DFT results

* Ca4MgTe5 [R-3m], (11-20) surface, film thickness 6.6 Å: HSEsol calculated band gap 1.54 eV
* InAl5P3Sb3 [P3m1]: DFT (r2SCAN) calculated energy of the lowest unoccupied state relative to the highest occupied state 0.105 eV
* Al [I4/mmm], Sb substitutional, 1/36 substitution: hybrid DFT (HSE06) density of electronic states g(E) within roughly 0.4 eV on either side of the Fermi level 0.349 states/eV per atom
* Fr2MgSe2 [Ibam]: DFT (r2SCAN) volume 39.2 Å³ per atom
* In4PAsBiSb [Pm]: DFT (r2SCAN) density ρ 5.861 g cm⁻³, average distance from each atom to its closest neighbor 2.685 Å, cell parameter a 7.765 Å, unit-cell parameter b 4.467 Å, c-axis length 7.774 Å, ∠(a, c) of the conventional cell 109.7 °
* Ge2SnTe4 [P-1], substitutional Bi on the Ge site, 1/10 substitution: hybrid DFT (HSE06) (remark: doubtful: it includes the strain energy of another functional's geometry) substitution energy E_sub -0.35 eV
* Ni3B [Cmcm], substitutional Zn on the Ni site (14-fold site), 1/18 substitution: PET-OMat-S (machine-learned potential) substitution energy E_sub 0.19 eV
* Hf4InGaN2 [P-6m2], (11-20) surface, film thickness 4.8 Å: DFT-PBEsol surface energy σ 2.00 J m⁻²
* NiSbAs [Pmn2_1], neutral Ni antisite on the As site, 24-atom cell, chemical potentials of the pure elements: DFT-PBEsol E_f 1.58 eV
* MnNi3Sn8 [P422]: DFT-PBEsol volume 18.6 Å³ per atom
* In4AlAs5 [Cm], neutral Al-on-In antisite (site 1 of 2), 30-atom cell, from the pure elements: DFT (r2SCAN) E_f -0.42 eV
* Hf2NbAl [Cmcm], (010) surface, film thickness 9.9 Å: HSEsol density of electronic states g(E) within roughly 0.2 eV on either side of the Fermi level 0.911 states/eV per atom
* SrYPt2P2 [P-3m1], neutral vacant Y site, 24-atom cell, chemical potentials of the pure elements: vdW-DF-cx (remark: doubtful: it includes the strain energy of another functional's geometry) E_f 5.81 eV
* TiV5S6 [P-31m]: vdW-DF2 (remark: doubtful: the cell and its end members may not have kept one structure) ΔH_mix relative to TiS (P63/mmc) and VS (P63/mmc) 0.846 meV per atom
* V4W3 [I4/mmm], neutral vacant vanadium site (site 2 of 2), 35 atoms per supercell: DFT-PBEsol density of electronic states g(E) within roughly 0.4 eV on either side of the Fermi level 1.025 states/eV per atom
* RbErO2 [R-3m], (11-20) surface, film thickness 6.9 Å: DFT-PBEsol magnetic moment 0.75 μB per atom